Computed values

Calculations on Hf2SnO6 in P21/c with r²SCANh yield a calculated Eg (direct) of 4.97 eV and a crystallographic density Dx of 9.11 g/cc.
With r²SCAN, we obtain for tetragonal Ba1 Mo2 P2 in I4/mmm an enthalpy of formation of -0.8 eV per atom.
With r²SCAN+rVV10, we obtain for rhombohedral As1 Ba2 F1 in R-3m an enthalpy of formation of -2.3 eV per atom.
With DD-r²SCANH, we obtain for alpha-LiAlO2 a calculated E_gap of 10.7 eV.
With HSE06, we obtain for cubic Lu2 O4 Ra1 in Fd-3m an enthalpy of formation of -3.3 eV per atom.
Calculations on hexagonal Br1 Cs1 Hg1 in P63/mmc with r²SCAN yield an enthalpy of formation of -1.3 eV per atom.
Calculations on Ba(NH2)2 in C2/m (gap: G0W0, wavelength: 589, thickness: 500) with an independent-particle absorption spectrum (r²SCAN, shifted to G0W0's gap) yield a calculated optical absorption edge minus bandgap of 0.02 eV, a spread in the absorption edge across light polarizations of 1.24 eV, a linear absorption coefficient at a wavelength of 589 nm of 0.00 per μm, a maximum theoretical power conversion efficiency (PCE) of a solar absorber layer 500 nm thick of 0.0 %, a real refractive index (589 nm) of 1.65 and a 589 nm birefringence of 0.094.
Calculations on Co2PoI5 in P1 with r²SCAN+rVV10 yield an enthalpy of formation of -0.1 eV per atom.
Calculations on orthorhombic Fe1 Li1 Na1 O3 in Fdd2 with r²SCAN+U yield a mean atomic volume of 10 Å^3/atom.
With PBE, we obtain for hexagonal LiO in P63/mmc an enthalpy of formation of -1.4 eV per atom. Measurements on LiO (P63/mmc) find a formation enthalpy of -151.2 kcal/mol for Li2O2 (298 K).
With PBE, we obtain for orthorhombic C2 Ca1 Cl2 O4 in Fdd2 a mean atomic volume of 22 Å^3/atom.
Calculations on rhombohedral Cr4 F24 Si3 in R-3 with r²SCAN+U yield an enthalpy of formation of -3.1 eV per atom.
With r²SCAN+rVV10, we obtain for tetragonal Ag2 Eu1 Te4 Tl1 in P4mm an incompressibility of 39 GPa.
With PBE, we obtain for tetragonal F6 Nb1 Rb1 in P42/mmc a net spin moment of 0.0 μ_B/atom.
With r²SCAN, we obtain for rhombohedral Li1 Ni2 O6 Te1 in R3 a net spin moment of 0.0 μ_B/atom.
With PBE, we obtain for DyNiB4 in Cmmm (remark: 4f moments left out) a net spin moment of 0.0 μ_B/atom.